Relaxed structures from a DFT study of Mg on Al's site at the P core of the 30° Shockley partial in AlP (F-43m)

They can include metastable forms and reference structures, such as a clean host or a free molecule. Learned potentials proposed many of the starting structures, and made any amorphous part.

The defect in the dipole's cell (Al287MgP288, charge -1), relaxed in r2SCAN:
576
Lattice="20.7067 -18.9869 0.9243 19.6401 18.9869 -0.847 0 0 15.4947" pbc="T T T"
P 12.065 9.084 -0.364
Al 27.712 9.879 -0.298
P 16.601 5.926 -0.2
P 23.312 5.903 -0.171
Al 18.843 6.705 -0.168
Al 25.542 6.687 -0.224
P 25.499 9.044 -0.226
P 18.813 9.074 -0.182
Al 14.319 9.865 -0.247
Al 21.053 9.859 -0.177
P 14.344 12.24 -0.223
Al 23.283 13.014 -0.171
Al 23.387 3.538 -0.116
Al 16.67 3.559 -0.135
P 21.047 12.23 -0.142
Al 16.594 13.028 -0.15
P 16.66 15.4 -0.063
P 23.311 15.388 -0.098
Al 14.697 0.41 0.036
Al 21.279 0.382 0.026
Al 18.911 16.205 -0.042
P 12.54 -0.429 0.124
Al 25.95 -2.758 0.216
Al 12.542 -2.81 0.274
P 28.297 -6.703 0.369
Mg 10.356 -6.157 0.429
P 30.562 -3.471 0.361
Al 30.542 -5.865 0.457
P 10.417 -3.715 0.458
P 7.979 -6.792 0.593
Al 5.893 -2.8 0.684
Al 32.833 -2.721 0.792
P 5.93 -0.41 0.815
Al 3.775 0.426 0.922
P 39.81 -0.406 1.025
Al 37.59 0.395 1.087
P 33.004 -0.367 1.176
P 4.085 2.785 1.161
Al 6.36 3.558 1.226
P 6.418 5.93 1.325
Al 33.315 3.616 1.415
P 33.353 5.976 1.453
Al 8.68 6.689 1.499
P 9.241 -0.572 1.613
P 11.029 2.72 1.607
P 31.087 2.921 1.571
P 13.214 5.92 1.647
Al 28.886 6.772 1.6
P 28.872 9.125 1.614
Al 10.942 9.901 1.552
Al 13.269 3.548 1.719
P 26.675 5.925 1.706
Al 15.463 6.706 1.725
P 15.447 9.078 1.702
Al 24.399 9.855 1.717
P 17.797 2.759 1.824
P 24.513 2.756 1.826
Al 20.033 3.544 1.835
Al 26.735 3.554 1.761
P 19.964 5.913 1.776
Al 22.2 6.699 1.766
P 22.165 9.068 1.758
Al 17.693 9.864 1.754
P 17.705 12.236 1.789
P 24.362 12.225 1.767
Al 19.946 13.027 1.805
P 29.006 -0.418 1.85
Al 24.648 0.388 1.935
P 20.002 15.4 1.888
Al 22.242 16.202 1.864
P 15.723 -0.399 2.026
P 22.424 -0.407 1.966
Al 11.354 0.384 1.976
Al 17.942 0.392 1.98
P 18.093 -16.217 2.127
Al 20.324 -15.417 2.089
P 20.33 -3.56 2.102
Al 15.847 -2.773 2.133
Al 22.564 -2.773 2.106
P 20.393 -13.044 2.165
Al 22.632 -12.254 2.174
Al 15.937 -12.233 2.224
P 15.942 -9.867 2.247
P 22.657 -9.881 2.201
Al 18.171 -9.084 2.204
Al 24.9 -9.094 2.243
P 18.158 -6.714 2.186
P 24.895 -6.721 2.215
Al 20.388 -5.93 2.169
P 13.638 -3.574 2.228
P 27.097 -3.557 2.191
Al 29.337 -2.73 2.228
Al 31.065 0.647 2.171
Al 13.67 -5.954 2.287
Al 27.139 -5.926 2.283
Al 9.242 -2.894 2.283
P 29.409 -9.908 2.38
Al 11.48 -9.093 2.401
P 31.668 -6.696 2.424
P 11.504 -6.771 2.504
Al 6.951 -5.99 2.521
Al 33.928 -5.937 2.628
P 7.006 -3.615 2.571
Al 7.242 0.403 2.621
P 33.983 -3.565 2.712
Al 36.253 -2.782 2.804
P 2.748 -0.406 2.87
Al 0.538 0.402 2.924
P 36.467 -0.415 3.001
Al 34.246 0.364 3.099
P 7.539 2.726 3.148
P 34.393 2.754 3.316
Al 32.245 6.735 3.419
Al 9.823 3.463 3.479
Al 30.033 3.683 3.543
P 9.818 5.859 3.463
P 29.994 6.029 3.53
P 12.065 9.081 3.511
Al 12.063 6.693 3.563
Al 25.557 6.715 3.645
P 25.527 9.084 3.644
Al 14.316 9.869 3.628
Al 27.756 9.892 3.561
P 14.404 2.752 3.695
P 27.856 2.758 3.689
Al 16.654 3.541 3.743
P 16.593 5.912 3.676
P 23.327 5.919 3.701
Al 18.837 6.699 3.707
P 18.813 9.071 3.693
Al 21.053 9.861 3.698
P 14.335 12.246 3.653
P 21.05 12.235 3.737
Al 16.586 13.029 3.727
Al 23.284 13.028 3.711
Al 27.964 0.372 3.822
P 21.164 2.757 3.78
Al 23.391 3.549 3.755
P 16.643 15.401 3.818
P 23.357 15.408 3.775
Al 18.892 16.203 3.835
P 19.088 -0.404 3.91
P 25.741 -0.406 3.902
Al 14.534 0.388 3.928
Al 21.304 0.389 3.892
P 21.432 -16.211 4.02
Al 23.679 -15.413 4.03
Al 19.205 -2.772 4.032
P 12.276 -0.412 4.043
Al 16.973 -15.423 4.076
P 17.041 -13.047 4.145
P 23.752 -13.041 4.114
Al 19.272 -12.252 4.109
P 19.292 -9.879 4.137
Al 21.528 -9.09 4.134
P 21.517 -6.718 4.114
Al 17.048 -5.935 4.133
Al 23.757 -5.933 4.138
P 16.986 -3.564 4.065
P 23.702 -3.564 4.064
Al 12.488 -2.785 4.144
Al 25.941 -2.765 4.097
Al 26.001 -12.253 4.178
P 26.036 -9.876 4.193
Al 14.827 -9.091 4.2
P 14.835 -6.725 4.197
P 28.3 -6.698 4.242
P 30.575 -3.46 4.23
P 12.612 -9.908 4.295
Al 28.286 -9.086 4.294
Al 10.321 -5.931 4.337
Al 30.546 -5.859 4.329
P 10.253 -3.512 4.339
P 8.092 -6.73 4.446
Al 5.965 -2.794 4.544
P 6.226 -0.412 4.64
Al 32.868 -2.749 4.654
Al 3.963 0.393 4.768
Al 31.127 0.645 4.763
P 39.748 -0.408 4.91
Al 37.533 0.396 4.976
P 4.118 2.766 5.026
P 33.195 -0.429 5.068
Al 6.381 3.544 5.083
P 6.427 5.921 5.188
Al 33.34 3.613 5.283
P 33.367 5.969 5.336
Al 8.684 6.688 5.366
Al 10.941 9.902 5.424
P 10.982 2.683 5.507
P 31.13 2.9 5.457
P 13.201 5.898 5.524
Al 28.883 6.772 5.481
P 28.868 9.127 5.491
Al 13.243 3.519 5.603
Al 26.726 3.559 5.611
P 19.968 5.914 5.649
P 26.671 5.931 5.576
Al 15.454 6.694 5.598
Al 22.204 6.7 5.638
P 15.442 9.069 5.573
P 22.17 9.069 5.63
Al 17.689 9.859 5.627
Al 24.405 9.853 5.591
P 24.388 12.222 5.63
P 17.802 2.758 5.694
P 24.505 2.759 5.696
Al 20.037 3.545 5.707
P 17.703 12.232 5.66
Al 19.943 13.027 5.679
Al 22.245 16.209 5.723
P 15.738 -0.408 5.836
P 29.184 -0.355 5.754
Al 17.953 0.391 5.821
Al 24.621 0.39 5.82
P 20.006 15.401 5.752
P 22.405 -0.408 5.85
P 18.079 -16.217 6
Al 20.314 -15.415 5.964
P 20.389 -13.043 6.039
Al 22.628 -12.247 6.049
Al 20.395 -5.93 6.05
P 20.329 -3.56 5.983
Al 15.85 -2.779 5.986
Al 22.561 -2.774 5.983
Al 15.947 -12.235 6.099
P 15.95 -9.869 6.129
P 22.659 -9.874 6.074
Al 18.178 -9.085 6.082
Al 24.903 -9.087 6.119
P 18.167 -6.716 6.072
P 24.905 -6.712 6.088
Al 13.681 -5.957 6.12
P 13.635 -3.584 6.059
P 27.122 -3.537 6.062
Al 29.367 -2.695 6.101
Al 11.235 0.368 6.062
Al 11.475 -9.114 6.217
P 11.458 -6.755 6.23
Al 27.15 -5.912 6.156
P 29.41 -9.909 6.252
P 31.665 -6.695 6.298
Al 6.98 -5.993 6.404
Al 9.2 -2.898 6.399
Al 33.923 -5.935 6.511
P 6.975 -3.628 6.483
P 33.971 -3.562 6.609
Al 36.24 -2.776 6.689
P 2.773 -0.397 6.672
Al 7.119 0.415 6.713
Al 0.555 0.403 6.752
P 36.429 -0.407 6.914
Al 34.208 0.41 7.036
P 7.503 2.754 7.042
P 9.205 -0.586 7.085
P 34.4 2.778 7.203
P 9.81 5.87 7.339
Al 32.238 6.753 7.283
Al 9.801 3.479 7.368
Al 30.011 3.637 7.393
P 30 5.998 7.396
Al 12.059 6.695 7.436
P 12.064 9.082 7.383
Al 27.747 9.874 7.445
P 16.599 5.921 7.548
Al 25.554 6.703 7.523
P 25.521 9.071 7.52
Al 14.317 9.865 7.5
P 14.34 12.24 7.524
Al 27.989 0.42 7.639
P 14.429 2.755 7.565
P 27.825 2.783 7.552
Al 23.392 3.546 7.632
Al 16.666 3.553 7.612
P 23.323 5.915 7.577
Al 18.842 6.703 7.579
P 18.814 9.073 7.566
Al 21.054 9.86 7.571
P 21.052 12.231 7.606
Al 16.589 13.028 7.598
Al 23.287 13.017 7.577
P 23.308 15.39 7.65
P 25.77 -0.396 7.749
P 21.162 2.754 7.656
P 16.659 15.4 7.685
Al 18.909 16.206 7.706
P 19.053 -0.401 7.79
Al 14.691 0.397 7.784
Al 21.28 0.386 7.773
P 21.438 -16.211 7.885
Al 23.686 -15.415 7.89
P 16.963 -3.558 7.939
P 23.711 -3.558 7.935
Al 19.191 -2.77 7.906
P 12.53 -0.449 7.873
Al 16.983 -15.419 7.958
P 17.048 -13.045 8.022
P 23.754 -13.043 7.979
Al 19.277 -12.252 7.986
Al 26.006 -12.264 8.045
P 19.3 -9.879 8.012
Al 21.534 -9.089 8.01
P 21.53 -6.718 7.988
Al 17.027 -5.931 8
Al 23.766 -5.928 8.011
Al 12.555 -2.829 8.018
Al 25.951 -2.757 7.964
P 26.036 -9.885 8.065
Al 14.819 -9.088 8.071
P 14.798 -6.718 8.061
P 28.296 -6.704 8.117
P 30.562 -3.472 8.108
P 12.588 -9.868 8.156
Al 28.285 -9.091 8.167
Al 10.362 -6.083 8.193
Al 30.541 -5.865 8.205
P 10.393 -3.754 8.201
P 8.097 -6.758 8.324
Al 5.886 -2.798 8.431
Al 32.832 -2.722 8.54
P 5.933 -0.411 8.563
Al 3.776 0.427 8.67
P 39.809 -0.405 8.772
Al 37.589 0.394 8.835
P 33.004 -0.368 8.924
P 4.087 2.784 8.908
Al 6.364 3.552 8.973
P 6.419 5.925 9.072
Al 33.317 3.607 9.161
P 33.359 5.965 9.196
Al 8.68 6.687 9.246
P 31.088 2.92 9.319
Al 28.888 6.765 9.348
Al 10.941 9.9 9.299
P 9.253 -0.595 9.361
P 11.028 2.713 9.355
P 13.213 5.917 9.394
P 15.446 9.077 9.448
P 28.872 9.123 9.368
Al 13.268 3.544 9.468
Al 26.736 3.556 9.508
P 19.966 5.915 9.523
P 26.676 5.928 9.454
Al 15.462 6.704 9.472
Al 22.203 6.702 9.514
P 22.171 9.072 9.504
Al 17.692 9.863 9.5
Al 24.407 9.857 9.468
P 17.702 12.236 9.534
P 24.395 12.227 9.497
Al 19.941 13.028 9.549
P 29.006 -0.418 9.598
P 17.797 2.759 9.571
P 24.514 2.758 9.573
Al 20.033 3.546 9.582
P 20.001 15.401 9.635
Al 22.24 16.205 9.614
P 22.425 -0.405 9.713
Al 11.358 0.379 9.73
Al 17.941 0.392 9.727
Al 24.649 0.39 9.682
Al 20.325 -15.417 9.837
P 20.332 -3.559 9.849
P 15.72 -0.401 9.775
P 18.093 -16.218 9.876
P 20.393 -13.045 9.914
Al 22.632 -12.255 9.922
P 22.658 -9.881 9.949
Al 18.178 -9.086 9.949
P 18.169 -6.716 9.927
Al 20.397 -5.929 9.914
P 27.098 -3.557 9.939
Al 15.85 -2.773 9.88
Al 22.565 -2.772 9.853
Al 31.064 0.646 9.919
Al 15.942 -12.239 9.969
P 15.949 -9.873 9.993
Al 24.901 -9.094 9.991
P 24.897 -6.721 9.964
Al 13.68 -5.95 10.012
Al 27.14 -5.926 10.031
P 13.634 -3.574 9.978
Al 29.338 -2.73 9.976
P 29.408 -9.909 10.128
Al 11.476 -9.111 10.124
P 11.459 -6.75 10.134
Al 9.23 -2.903 10.06
P 31.667 -6.697 10.172
Al 6.987 -5.982 10.279
P 6.998 -3.613 10.32
Al 33.927 -5.937 10.376
Al 7.244 0.393 10.374
P 33.982 -3.565 10.46
Al 36.252 -2.781 10.552
P 2.747 -0.405 10.616
P 36.466 -0.415 10.749
Al 0.536 0.403 10.672
Al 34.245 0.364 10.848
P 7.543 2.718 10.894
P 34.393 2.754 11.067
Al 9.825 3.462 11.228
P 9.818 5.858 11.21
Al 32.246 6.732 11.151
Al 30.033 3.684 11.291
P 29.994 6.031 11.28
Al 12.063 6.693 11.31
P 12.065 9.08 11.258
Al 27.759 9.894 11.324
P 14.405 2.753 11.443
P 27.856 2.758 11.435
P 16.593 5.913 11.422
P 23.328 5.92 11.449
Al 25.558 6.716 11.396
P 18.814 9.072 11.438
P 25.529 9.085 11.395
Al 14.316 9.869 11.375
Al 21.054 9.862 11.444
P 14.335 12.246 11.4
Al 23.286 13.028 11.442
P 21.165 2.757 11.527
Al 16.655 3.541 11.49
Al 23.392 3.55 11.503
Al 18.837 6.7 11.454
P 21.052 12.236 11.473
Al 16.586 13.029 11.474
P 23.358 15.408 11.52
P 25.741 -0.406 11.649
Al 21.305 0.39 11.639
Al 27.964 0.372 11.568
P 16.643 15.401 11.565
Al 18.892 16.203 11.583
P 19.089 -0.403 11.657
Al 14.535 0.389 11.68
P 21.432 -16.21 11.768
Al 16.973 -15.423 11.825
Al 23.679 -15.413 11.777
P 16.985 -3.563 11.811
P 23.701 -3.564 11.811
Al 19.205 -2.771 11.778
Al 25.941 -2.765 11.844
P 12.277 -0.41 11.796
P 17.04 -13.046 11.895
P 23.752 -13.041 11.862
Al 19.272 -12.252 11.858
Al 26.001 -12.254 11.924
P 19.291 -9.878 11.886
P 26.036 -9.877 11.94
Al 14.83 -9.092 11.94
Al 21.528 -9.09 11.882
P 14.84 -6.726 11.916
P 21.517 -6.718 11.863
Al 17.051 -5.934 11.863
Al 23.756 -5.933 11.887
Al 12.49 -2.783 11.905
P 12.615 -9.911 12.015
Al 28.286 -9.086 12.042
P 28.3 -6.698 11.991
P 30.575 -3.46 11.977
Al 10.328 -5.932 12.064
Al 30.546 -5.859 12.077
P 10.257 -3.514 12.093
P 8.097 -6.729 12.204
Al 5.966 -2.795 12.308
Al 32.867 -2.749 12.402
P 6.224 -0.412 12.391
Al 3.962 0.394 12.515
Al 31.127 0.646 12.511
P 39.747 -0.407 12.657
Al 37.533 0.397 12.724
P 33.195 -0.428 12.817
P 4.119 2.766 12.773
Al 6.381 3.544 12.828
P 6.428 5.922 12.933
Al 33.337 3.622 13.03
P 33.36 5.981 13.081
Al 8.685 6.688 13.113
P 31.129 2.901 13.205
Al 28.882 6.783 13.231
P 28.872 9.136 13.249
Al 10.942 9.902 13.171
P 10.984 2.689 13.254
P 13.203 5.902 13.271
P 26.672 5.929 13.324
Al 15.455 6.696 13.345
P 15.444 9.071 13.32
Al 24.4 9.853 13.342
P 17.803 2.76 13.441
P 24.505 2.757 13.443
Al 13.245 3.523 13.351
Al 26.727 3.559 13.358
P 19.966 5.913 13.395
Al 22.202 6.699 13.386
P 22.165 9.067 13.376
Al 17.691 9.86 13.373
P 17.706 12.233 13.405
P 24.363 12.221 13.361
Al 19.947 13.026 13.421
P 29.184 -0.355 13.501
Al 20.037 3.545 13.454
P 20.007 15.401 13.498
Al 22.247 16.206 13.472
P 15.741 -0.404 13.585
P 22.404 -0.409 13.597
Al 17.955 0.393 13.569
Al 24.62 0.389 13.567
P 18.078 -16.215 13.749
Al 20.313 -15.415 13.712
P 20.327 -3.561 13.73
Al 15.848 -2.776 13.735
Al 22.559 -2.775 13.73
P 20.388 -13.042 13.788
Al 15.942 -12.23 13.846
Al 22.627 -12.246 13.796
P 22.658 -9.874 13.822
Al 18.172 -9.082 13.828
P 18.155 -6.713 13.815
P 24.903 -6.712 13.836
Al 13.693 -5.96 13.844
Al 20.386 -5.931 13.795
P 13.64 -3.58 13.812
P 27.121 -3.537 13.809
Al 29.367 -2.695 13.848
Al 11.232 0.376 13.818
P 15.943 -9.864 13.877
Al 11.486 -9.104 13.941
Al 24.902 -9.087 13.866
P 11.527 -6.784 13.852
Al 27.149 -5.912 13.904
P 29.41 -9.909 13.999
P 31.666 -6.695 14.046
Al 6.956 -6.001 14.172
P 6.986 -3.63 14.234
Al 9.217 -2.889 14.179
Al 33.924 -5.934 14.259
P 33.972 -3.562 14.357
Al 36.239 -2.774 14.437
P 2.772 -0.399 14.419
Al 0.555 0.403 14.499
Al 7.115 0.427 14.463
P 36.428 -0.405 14.662
P 9.198 -0.563 14.832
Al 34.207 0.415 14.783
P 7.499 2.765 14.79
P 34.397 2.785 14.951
Al 32.233 6.771 15.032
Al 9.8 3.481 15.116
Al 30.01 3.641 15.141
P 9.81 5.873 15.086
P 29.999 6.001 15.143
Al 12.06 6.697 15.183
P 14.434 2.766 15.312
P 27.825 2.782 15.299
Al 27.989 0.42 15.386
P 21.158 2.749 15.404
P 19.052 -0.403 15.538
P 25.769 -0.397 15.497
P 21.438 -16.211 15.632
Al 23.686 -15.415 15.637
Al 16.981 -15.415 15.706
P 23.754 -13.042 15.726
Al 19.273 -12.249 15.733
P 21.522 -6.717 15.736
Al 17.014 -5.931 15.75
P 16.963 -3.558 15.687
P 23.71 -3.559 15.682
Al 19.188 -2.772 15.653
P 17.043 -13.041 15.77
Al 26.006 -12.264 15.791
P 19.294 -9.876 15.76
P 26.036 -9.884 15.811
Al 14.807 -9.077 15.819
Al 21.53 -9.088 15.757
P 14.788 -6.71 15.813
Al 23.76 -5.929 15.759
P 12.576 -9.853 15.906
Al 28.285 -9.091 15.914
